DFT results

HSE06 on r2SCAN geometries predicts that an O atom (bonded to 4 In at 2.15 to 2.28 Å) in amorphous In2O3 (defect-free, quenched sample 5) (remark: such values missed their lab check; a learned potential made the glass) has a ¹⁷O quadrupole coupling C_Q (eQV_zz/h) of 3.36 MHz. B3LYP-D4/C-PCM gives the first intermediate in the aqueous oxidation of the Ge-Ge bond of GeH2(OH)-GeH3 (a cluster model of germanium) by H2O2 with HCl (3 further explicit waters, etchant at 1 mol/L, its parts already together, multistep oxidation; at this point: adduct) a Ge–Ge_LG distance (LG: leaving group) of 2.431 Å. one-shot HSE06 on r2SCAN+rVV10 orbitals and geometries predicts that a freestanding (101)-oriented HfO2 thin film 8 cation layers thick, cut from the ferroelectric orthorhombic Pca2_1 phase (bulk P along [001], 1 surface oxygen per face per 36 Å² cell replaced, each by 2 chlorine atoms) (remark: this method missed its lab check; it may have no barrier to the lower form; only metastable; the k-mesh can miss a band edge) has an ionisation energy from the bulk band edge (polarisation's positive face) of 8.56 eV and a bulk-referenced ionization potential of the negatively polarized surface of 10.62 eV. DFT-HSE06 predicts that Cu on the Sn site (Cu_Sn) in rutile stannic oxide (charge state -1, 2 unpaired electrons) has a Cu–O distance to the 2 nearest O neighbors of 2.02 Å, a Cu–O bond-stretching stiffness for each of the 2 O atoms closest to Cu of 2.5 eV/Å², a d(Cu–O) for the 3rd–6th nearest O atoms of 2.02 Å and a radial force constant per pair for the 3rd to 6th shortest Cu–O distances of 2.8 eV/Å².